{"compound": "Pb2SnS3", "system": "(100) surface slab, thickness ≈ 8 Å, indexed as {110} in the underlying cubic cell", "method": "HISS+SOC", "calculated E_g [eV]": 1.43}
{"compound": "Li3AcBi2", "space_group": "No. 164", "method": "optPBE-vdW", "calculated E_g [eV]": 0.27}
{"compound": "TcP3(010)", "space_group": "No. 62", "system": "d_slab = 4.6 Å", "method": "HSE06", "calculated E_g [eV]": 0.59}
{"compound": "Zn2CdO3(110)", "space_group": "No. 36", "system": "d_slab = 10.1 Å", "method": "HSE06@PBE", "calculated E_g [eV]": 2.28}
{"compound": "ordered MgSe0.5Te0.5(11-20)", "space_group": "No. 166", "system": "d_slab = 10.0 Å", "method": "sX-LDA", "calculated E_g [eV]": 0.65}
{"compound": "RhIn2(111)", "space_group": "No. 225", "system": "d_slab = 3.6 Å", "method": "HSE06", "calculated E_g [eV]": 0.00}
{"compound": "HT-TiPtGe(001)", "system": "d_slab = 15.0 Å", "method": "HSE06", "calculated E_g [eV]": 0.00}
{"compound": "Cd2ZnS2Te", "space_group": "No. 44", "method": "r²SCAN+D4", "calculated E_g [eV]": 0.99}
{"compound": "Mg3La3AuIn2(10-10)", "space_group": "No. 189", "system": "d_slab = 13.3 Å", "method": "PBEsol", "calculated E_g [eV]": 0.00}
{"compound": "CaLaAgTe3", "space_group": "No. 11", "method": "r2SCAN", "calculated E_g [eV]": 1.04}
{"compound": "V2Ti2O7", "space_group": "P-1", "system": "(010) surface, 15.0 Å film", "method": "r2SCAN", "calculated E_g [eV]": 0.33}
{"compound": "Ta7V6(10-11)", "space_group": "No. 166", "system": "d_slab = 12.9 Å", "method": "HSE12", "calculated E_g [eV]": 0.00}
{"compound": "Sr2Sn(001)", "space_group": "No. 62", "system": "d_slab = 5.0 Å", "method": "r²SCAN+D3(BJ)", "calculated E_g [eV]": 0.00}
{"compound": "Ba2AuCu(010)", "space_group": "No. 38", "system": "d_slab = 9.1 Å", "method": "HISS", "calculated E_g [eV]": 0.00}
{"compound": "NbMo6(10-10)", "space_group": "No. 148", "system": "d_slab = 3.4 Å", "method": "HSE12s", "calculated E_g [eV]": 0.00}
{"compound": "ordered In0.4Al0.6P0.4As0.6(100)", "space_group": "No. 44", "system": "d_slab = 8.1 Å", "method": "TASK", "calculated E_g [eV]": 1.88}
{"compound": "SrCO3(010)", "space_group": "No. 11", "system": "d_slab = 7.6 Å", "method": "LDA", "calculated E_g [eV]": 3.67}
{"compound": "MgPtIn(110)", "space_group": "No. 107", "system": "d_slab = 14.7 Å", "method": "HSE06", "calculated E_g [eV]": 0.00}
{"compound": "In3SeF7", "space_group": "No. 156", "method": "r²SCAN+D3(BJ)", "calculated E_g [eV]": 3.18}
{"compound": "ordered PbS0.2Se0.8(110)", "space_group": "No. 87", "system": "d_slab = 13.6 Å", "method": "r2SCAN", "calculated E_g [eV]": 1.32}
{"compound": "GeSi6C", "space_group": "No. 160", "method": "HSE06", "calculated E_g [eV]": 0.00}
{"compound": "Cd2Nb2O7", "space_group": "No. 12", "method": "PBEsol", "calculated E_g [eV]": 3.22}
{"compound": "In8GaSn6(0001)", "space_group": "No. 148", "system": "d_slab = 12.7 Å", "method": "PBEsol", "calculated E_g [eV]": 0.00}
{"compound": "In2AlSb3(001)", "space_group": "No. 59", "system": "d_slab = 10.5 Å", "method": "HISS", "calculated E_g [eV]": 0.00}
{"compound": "Cs2RbFeF6(110)", "space_group": "No. 225", "system": "d_slab = 6.5 Å", "method": "PBEsol", "calculated E_g [eV]": 1.59}
{"compound": "RbK3Na2As2", "space_group": "P3m1", "system": "(11-20) surface, 8.0 Å film", "method": "HISS", "calculated E_g [eV]": 0.39}
{"compound": "Ti2NbTe6", "space_group": "No. 12", "method": "rVV10", "calculated E_g [eV]": 0.00}
{"compound": "YAl", "space_group": "Cmcm", "system": "(001) surface, 4.4 Å film", "method": "HSE06", "calculated E_g [eV]": 0.00}
{"compound": "PbCO3", "space_group": "No. 155", "method": "RS-DDH", "calculated E_g [eV]": 5.31, "experiment": "PbCO3 (Pnma): band gap 4.4 eV"}
{"compound": "Sr3As2", "space_group": "No. 71", "method": "sX-LDA", "calculated E_g [eV]": 0.33}
{"compound": "B2AsP", "space_group": "P-4m2", "method": "MGGAC", "calculated E_g [eV]": 1.69}
{"compound": "ordered Mg2PtIn0.5Al0.5(11-20)", "space_group": "No. 187", "system": "d_slab = 4.5 Å", "method": "HSE06", "calculated E_g [eV]": 0.00}